Calculated properties

With r2SCAN, we obtain for SrNiZn11 (space group C2/m) an ω<sub>p</sub> of 5.21 eV, a v<sub>F</sub>,rms of 6.52 ×10⁵ m/s, a product of electrical resistivity ρ and carrier mean free path λ of 12.8 ×10⁻¹⁶ Ω m², a smallest principal plasma frequency of 4.70 eV, a maximum Drude plasma frequency of 5.91 eV and a resistivity × MFP along the best axis of 10.8 ×10⁻¹⁶ Ω m².